rhombohedral Zr₃B₄N (space group R-3m), (10-14) surface | r2SCAN | work function 3.64 eV
trigonal LiRh₂Ga₃ intermetallic (space group P-3m1), (10-10) surface | PBEsol | work function 3.54 eV
trigonal Ni₄Be₅Si₂ (nickel beryllium silicide) (space group P-3m1), (10-10) surface, spin-unpolarized | PBEsol | work function 4.60 eV
rhombohedral Ti₃B₄C (space group R-3m), (01-18) surface | r2SCAN | work function 4.45 eV
orthorhombic LaBiTe₅ (lanthanum bismuth telluride) (space group Cmcm), (010) surface | r²SCAN+D4 | work function 5.08 eV
orthorhombic Hf₃Be₂C₄ (hafnium beryllium carbide) (space group Pnnm), (110) surface | r2SCAN | work function 3.47 eV
cubic PaRu₃B (protactinium ruthenium boride) (space group Pm-3m), (111) surface | r2SCAN | work function 4.64 eV
orthorhombic Co₅Pt intermetallic (space group Cmmm), (151) surface | r2SCAN | work function 4.77 eV
rhombohedral Bi₂Sb₂Te (space group R-3m), (01-15) surface | r²SCAN+rVV10 | work function 4.25 eV
cubic LiAu₇ intermetallic (space group Fm-3m), (110) surface | r2SCAN | work function 4.77 eV
Pd2Pt (space group Pnma), (210) surface | r²SCAN+rVV10 | work function 5.46 eV
orthorhombic Ti₅Ge₂N₈ (space group Cmmm), (100) surface | r2SCAN | work function 4.56 eV
tetragonal Ba₆SrBi₃F₈ (barium strontium bismuth fluoride) (space group P4/mmm), (101) surface | PBEsol | work function 2.12 eV
hexagonal YGaAl intermetallic (space group P6₃/mmc), (10-14) surface | PBEsol | work function 3.58 eV
orthorhombic HfIrAs (hafnium iridium arsenide) (space group Pnma), (100) surface | r²SCAN+rVV10 | work function 3.77 eV
monoclinic ZnSc₈Hf₆N₁₅ (zinc scandium hafnium nitride) (space group C2/m), (10-2) surface | r2SCAN | work function 2.03 eV